MnMoO4 (I41md) was studied in r²SCAN+U (remark: not an altermagnet), where its degree of spin polarisation of a current flowing in the best direction equals 0.00 %, its maximum altermagnetic splitting ΔE_max equals 0.00 eV and its avg. altermagnetic splitting ΔE_avg equals 0.000 eV.
Ba₃Ir₂O₉ (R3̄c) was studied in r²SCAN, where its energy required to liberate one O₂ molecule equals 2.19 eV per molecule and its first-stage gravimetric O₂ release capacity equals 1.2 %.
Within r²SCAN+rVV10, SiNH (P21/c) (no spin) is found to have a heat of formation of -0.70 eV atom⁻¹.
Ag₂CdGeTe₂Se₂ (C2) was studied in r²SCAN+rVV10, where its magnetization M equals 0.00 μ_B/atom.
Within r²SCAN+rVV10, ZnTiSb₂O₆ (P2₁/c) is found to have a heat of formation of -2.00 eV atom⁻¹.
Within r²SCAN, ZnAl2Si2 (P4/mmm) is found to have a magnetization M of 0.00 μ_B/atom.
the Mg₂Al₂C₂S (011̄5) surface (R3̄m) was studied in r²SCAN+rVV10, where its surface energy σ equals 1.23 J m⁻².
Within r²SCAN+rVV10, Lu₂HgSiO₆ (P1̄) is found to have a magnetization M of 0.00 μ_B/atom.